Computed values

Formula & Symmetry & System & Method & Remark & Result \\
\hline
alpha-quartz SiO$_2$ & - & B$_{Si}$-F$_{i}$, charge -1, C1 symmetry, local vibrational mode: the 3rd highest of 4, in a phonon gap & r2SCAN & - & share of the mode's kinetic energy (on a nearby Si, the 3rd highest in share of 3 such) 0.03 \\
reaction Ru(EtCp)(dmpd)* + O* → Ru(CH3C(CH)CHC(CH2)CH3)(EtCp)* + OH* on Ru(0001) precovered with 7.5 O per nm² & - & 1.59 nm² cell, dmpd: 2,4-dimethylpentadienyl & harmonic transition-state theory on r2SCAN+rVV10//rev-vdW-DF2 & the same calculation in rev-vdW-DF2 missed its lab check on clean surfaces' barriers; may be too fast, as any rise to the separated fragments isn't counted & log10 of the forward rate constant in s⁻¹ (200 °C, per site at unit coverages) 6.6; log10 of the forward rate constant in s⁻¹ (300 °C, per site at unit coverages) 7.8; log10 of the forward rate constant in s⁻¹ (400 °C, per site at unit coverages) 8.7 \\
amorphous InGaZnO$_4$ with 6.9×10¹⁴ OH/cm² & - & reaction O-H* + AlMe3 → O-AlMe2* + CH4 (first ligand exchange), 1.16 nm² supercell & r2SCAN+rVV10 & one patch of a glass that a learned potential made & length of the new Al-O bond in the product 1.82 Å \\
N vacancy with added F near the interface of pseudomorphic Al0.25Ga0.75N on GaN(0001) & - & depth 1.6 Å in the GaN, Ga-polar (0001) face against Al$_{0.25}$Ga$_{0.75}$N, interface 1 & HISS & one site in one model; not checked against measurements & binding energy (positive if bound) relative to a free F atom (charge +2 before and after) 6.50 eV; binding energy (positive if bound) relative to a free F atom (charge +1 before and after) 3.97 eV; binding energy (positive if bound) relative to a free F atom (charge 0 before and after) 4.62 eV; binding energy (positive if bound) relative to a free F atom (Fermi level at the VBM of GaN) 5.58 eV; binding energy (positive if bound) relative to a free F atom (Fermi level at mid-gap of GaN) 5.32 eV; binding energy (positive if bound) relative to a free F atom (Fermi level at the CBM of GaN) 4.22 eV \\
gas-phase reaction [Li(OH)]2 → 2 Li(OH) & - & - & r2SCAN-D4//PBE0-D3(BJ) & not checked against measurements & dissociation enthalpy at 298 K 256.4 kJ/mol \\
Ta-doped β-Ga$_2$O$_3$ (C2/m, 1.67% of Ga sites substituted, 6.3×10²⁰ cm⁻³) & - & periodic array of neutral dopants, site beside 6 O, at the undoped r2SCAN lattice, site symmetry m & r2SCAN & not checked against measurements & mean nearest-neighbor distance of Ta 2.053 Å; shortest nearest-neighbor distance of Ta 1.969 Å; longest nearest-neighbor distance of Ta 2.145 Å; displacement of Ta from the lattice site 0.04 Å; magnetic moment per dopant 0.98 μB; mean nearest-neighbor distance of the replaced atom in the undoped host 1.998 Å \\
wz-Al$_{0.67}$Sc$_{0.33}$N with Ti and compensating vacancies on 6.25% and 2.08% of the cation lattice sites, respectively & - & zero stress, one Al$_{28}$Sc$_{16}$Ti$_3$N$_{48}$ special quasirandom structure (SQS) & r2SCAN+rVV10 & - & static permittivity perpendicular to c (at fixed strain) 10.12; static permittivity along c (at fixed strain) 17.54 \\
clean α-Al$_2$O$_3$(0001) & - & etch step (*F)2(*O)3AlF → the surface without it + AlF3(g) (AlF3 leaving; once the site has reacted with 3 HF), 1.37 nm² supercell & HSE06-D3(BJ)//r2SCAN+rVV10 & not checked against measurements; it's only for a move to another site; other bonds change too; the saddle may be that of another motion & reverse barrier (from the adsorbed products) 2.55 eV; overall barrier (largest rise from any state to a later one, desorption included) 5.97 eV \\
Rh(CH3C(O)CC(CH3)O)(acac)2 adsorbed on Al/Rh-terminated RhAl(110) & - & acac: acetylacetonate & RPBE//rev-vdW-DF2 & the same calculation in rev-vdW-DF2 missed its lab check; the surface itself rearranges; close to its periodic image, so may depend on the cell's size & formation energy (against Rh(s), CH4(g), H2O(g) and H2(g)) 20.71 eV \\
an isolated pair of neutral Si and Ge atoms & - & lowest electronic state found, positive if the Ge end is positive & scalar-relativistic r2SCAN & - & dipole moment (0.5 Å apart) 1.57 D; dipole moment (0.6 Å apart) 0.79 D; dipole moment (0.7 Å apart) 0.32 D; dipole moment (0.8 Å apart) 0.12 D; dipole moment (0.9 Å apart) -0.01 D; dipole moment (1 Å apart) -0.07 D \\
a-InZnO (In:Zn = 1:3) & - & Zn atom (bonded to 5 O; to 4 O without the defect; 3.70 Å from the defect) at interstitial H (charge -1; as H on metal; nearest metals Zn at 1.6 Å, Zn at 1.9 Å, In at 2.7 Å, Zn at 2.9 Å and Zn at 2.9 Å) & HSE06 on r2SCAN geometries & such values missed their lab check; a learned potential made the glass; usually not the lowest form at this charge; includes a lasting rearrangement of the glass & quadrupole coupling C_Q of ⁶⁷Zn -24.3 MHz \\
amorphous Si2N2O with 1.7 NH2, 3.4 OH and 3.4 NH per nm² & - & reaction OH* + aniline → NHPh* + H2O, 1.18 nm² cell & optB88-vdW//r2SCAN+rVV10 & not checked against measurements; its edge-sharing tetrahedra may be unusually reactive; one patch of a glass that a learned potential made; the slab has a lower form & reaction energy (from the separated reactants to the adsorbed products) -0.46 eV; reaction energy (from the separated reactants to the separated products) 0.03 eV; desorption energy of the gaseous product 0.49 eV \\
a 4-layer stack of MoS2 in AbA CaC AbA BaB stacking & - & sites lettered from the bottom, anions in capitals & LDA & not checked against measurements & lattice constant (fixed at the lone layer's) 3.120 Å; electrostatic potential step (vacuum above minus below) 0.7 mV; out-of-plane 2D polarization (positive upward) 0.006 pC/m \\
clean Cu(111) surface & - & reaction [C8H17S]* + Hf(NMe2)4 → NMe2* + [C8H17S]Hf(NMe2)3 (Hf(NMe2)4 = tetrakis(dimethylamido)hafnium) at a full inhibitor layer of 1-octanethiol (bound by OctSH → C8H17S* + ½ H2; 6.1 per nm²), less one molecule per cell,, 1.48 nm² supercell, gas pressure 10 Pa & transition-state theory on r2SCAN+rVV10 & not checked against measurements; from a constrained structure, not a true saddle; the final products' energy is unknown; with estimated vibrations & log10 of the net rate per site in s⁻¹, ignoring competing reactions (150 °C) -65.4; log10 of the net rate per site in s⁻¹, ignoring competing reactions (250 °C) -53.9; log10 of the net rate per site in s⁻¹, ignoring competing reactions (350 °C) -46.1 \\
GaAs & - & point defect Ru$_{Ga}$, defect charge of +1 & r2SCAN & - & on-site force constant of Ru (in any direction) 16.9 eV/Å² \\
electron attachment to an isolated NH$_2$OH molecule with dissociation into neutral NH$_2$ and the OH⁻ anion & - & parent molecule: hydroxylamine & B2GP-PLYP-D3(BJ)//ωB97X-D3(BJ) & not checked against measurements & thermochemical threshold energy at 0 K 0.79 eV \\
single gas-phase pair of neutral Si and Sc atoms & - & lowest-energy state found, zero impact parameter, as a function of c.m. collision energy & scalar-relativistic PBE0 & not checked against measurements & distance of closest approach (at 1 eV) 1.774 Å; distance of closest approach (at 3 eV) 1.659 Å; distance of closest approach (at 10 eV) 1.438 Å; distance of closest approach (at 30 eV) 1.198 Å; distance of closest approach (at 100 eV) 0.937 Å; distance of closest approach (at 300 eV) 0.668 Å \\
CH$_3$N(CH$_2$)CH$_2$CH$_2$N(CH$_3$)CH$_3$ on Al/Ni-terminated NiAl(110) & - & - & rev-vdW-DF2 & this method missed its lab check & formation energy (against CH4(g), NH3(g) and H2(g)) 5.02 eV \\
the gas-phase dissociation ZnMe(hfac)⁺ → ZnMe + hfac⁺ (rearranged) & - & hfac: hexafluoroacetylacetonato & ωB97M-V//ωB97X-D3(BJ) & not checked against measurements & dissociation energy at 0 K 4.94 eV \\
GaN & - & point defect Pb$_{Ga}$, total magnetization (μB): 0 for q = +1, 1 for q = 0 & HISS & such values missed their lab check & relaxation energy (charge +1, from the geometry of charge 0) 0.84 eV; Huang Rhys factor (charge +1, from the geometry of charge 0) 12; effective phonon energy (charge +1, along the +1/0 configuration coordinate) 70 meV; relaxation energy (charge 0, from the geometry of charge +1) 0.76 eV; Huang Rhys factor (charge 0, from the geometry of charge +1) 12; effective phonon energy (charge 0, along the +1/0 configuration coordinate) 61 meV \\
neutral loss of OH on electron ionization of gas-phase Si(O)H(OH) (giving rearranged Si(O)H⁺ + 2e⁻) & - & - & CCSD(T)//ωB97X-D3(BJ) & not checked against measurements & thermochemical threshold energy at 0 K 11.71 eV \\
Cl-covered Si(001)-2×1, strained by −3.0% in its plane & - & reaction H(g) + Cl* → HCl(g) (abstraction by a radical) at a surface Si atom, 2.22 nm² cell & HSE06-D3(BJ)//r2SCAN+rVV10 & not checked against measurements & adsorption energy before reaction (negative if bound) -0.02 eV; reaction energy (from the separated reactants to the separated products) -0.34 eV; reaction energy (from the separated reactants to the adsorbed products, before desorption) -0.57 eV; desorption energy of the gaseous product 0.24 eV \\
elementary step HCN* → CH* + N* over the TiN(100) facet terminated by both nitrogen and titanium & - & - & harmonic transition-state theory on r2SCAN+rVV10//rev-vdW-DF2 & the same calculation in rev-vdW-DF2 missed its lab check on barriers & log10 of the forward rate constant in s⁻¹ (200 °C) -15.6; log10 of the forward rate constant in s⁻¹ (300 °C) -10.7; log10 of the forward rate constant in s⁻¹ (400 °C) -7.3; log10 of the backward rate constant in s⁻¹ (300 °C, per site at unit coverages) 5.1; log10 of the reaction probability per collision from the gas (300 °C) -19.6 \\
beta-Ga2O3 & C2/m & Ni on Ga's site, charge -1, spin 1, on the Ga site with 6 O at a mean 2.00 Å, about Cs symmetry, nucleus: O with 2 Ga at 1.80 Å and 1 Ni at 2.01 Å, 2.01 Å from the atom with the most spin & HSE06 & - & isotropic ¹⁷O hyperfine coupling a -28.7 MHz; axial ¹⁷O hyperfine coupling b (A∥ = a + 2b) -3.33 MHz; quadrupole coupling eQVzz/h of ¹⁷O 6.52 MHz; field-gradient asymmetry η 0.26; net spin on the atom (in its Voronoi cell) 0.030 electrons; net s spin on the atom (in its PAW sphere) 0.006 electrons \\